Task: estimate the MACE-MPA-0 (machine-learned potential) result for CdZnS2 [P-4m2] (+2.25% biaxial strain in the (001) plane).
Answer: energy relative to the unstrained structure 4.403 meV/atom and mean in-plane normal stress in the tension-positive convention 1.330 GPa

Task: estimate the SevenNet-0 (machine-learned potential) result for CrFePd6 [I4mm] (+1.5% uniaxial strain along [110], other dimensions held).
Answer: energy relative to the unstrained structure 2.525 meV/atom and uniaxial stress σ (positive in tension) 3.530 GPa

Task: estimate the PET-MAD-S 1.6 (machine-learned potential) result for B2 CoAl [Pm-3m] (+2.25% uniaxial strain along [001]).
Answer: energy relative to the unstrained structure 4.518 meV/atom and uniaxial stress σ (positive in tension) 5.559 GPa

Task: estimate the Stillinger-Weber (force field) result for Cd3Hg3Zn2Se8 [Cmm2] (+2.4% biaxial strain in the (001) plane, other dimensions held).
Answer: energy relative to the unstrained structure 11.72 meV/atom and mean in-plane normal stress in the tension-positive convention 2.835 GPa

Task: estimate the PET-OMat-S (machine-learned potential) result for tetragonal SrSnO3 [I4/mcm] (+1.5% uniaxial strain along [001]).
Answer: energy relative to the unstrained structure 1.989 meV/atom and uniaxial stress σ (positive in tension) 3.045 GPa

Task: estimate the SevenNet-0 (machine-learned potential) result for FeCo9 [P-6m2] (+4.5% uniaxial strain along [1-100], other dimensions held).
Answer: energy relative to the unstrained structure 12.90 meV/atom and uniaxial stress σ (positive in tension) 8.389 GPa

Q: What does PET-MAD-S 1.6 (machine-learned potential) give for Ta2NbN3 [Imm2] (-2.25% uniaxial strain along [010], other dimensions held)?
A: The energy relative to the unstrained structure is 12.15 meV/atom and the uniaxial stress σ (positive in tension) is -16.65 GPa.

Task: estimate the rev-vdW-DF2 result for SnGe3Se3Te [Pm] (-1.5% biaxial strain in the (001) plane) (remark: doubtful).
Answer: energy relative to the unstrained structure 2.911 meV/atom

Q: What does PET-OMAD-S (machine-learned potential) give for Ga5P2As2Sb [R3m] (+3% biaxial strain in the (0001) plane)?
A: The energy relative to the unstrained structure is 16.70 meV/atom and the mean in-plane normal stress in the tension-positive convention is 3.724 GPa.

Q: What does DFT-LDA give for ScIn2GaO6 [R3] (-3.6% biaxial strain in the (0001) plane)?
A: The energy relative to the unstrained structure is 35.11 meV/atom and the mean in-plane normal stress in the tension-positive convention is -13.93 GPa.

Task: estimate the SevenNet-l3i5+D3(BJ) (machine-learned potential) result for SnGeSi2O8 [Pm] (-0.75% biaxial strain in the (001) plane).
Answer: energy relative to the unstrained structure 1.228 meV/atom and mean in-plane normal stress in the tension-positive convention -2.823 GPa

Task: estimate the MACE-MPA-0 (machine-learned potential) result for MoPb2 [P6422] (-2.25% uniaxial strain along [1-100], other dimensions held).
Answer: energy relative to the unstrained structure 3.847 meV/atom and uniaxial stress σ (positive in tension) -2.626 GPa

Task: estimate the PET-MAD-S 1.6 (machine-learned potential) result for AuAlAsI [R3m] (+0.8% biaxial strain in the (0001) plane).
Answer: energy relative to the unstrained structure 1.069 meV/atom and mean in-plane normal stress in the tension-positive convention 0.768 GPa

Q: What does GGA-PBE give for Ru2Co2Cu3Al7 [P4mm] (+2.4% biaxial strain in the (001) plane, other dimensions held) (remark: doubtful)?
A: The energy relative to the unstrained structure is 14.41 meV/atom.

Task: estimate the GGA-PBEsol result for TiWRuAl2 [I4mm] (-1% uniaxial strain along [100]) (remark: doubtful).
Answer: energy relative to the unstrained structure 0.266 meV/atom

Task: estimate the SevenNet-0 (machine-learned potential) result for Fe2GaSb [P21] (-1.6% biaxial strain in the (001) plane).
Answer: energy relative to the unstrained structure 3.215 meV/atom and mean in-plane normal stress in the tension-positive convention -2.299 GPa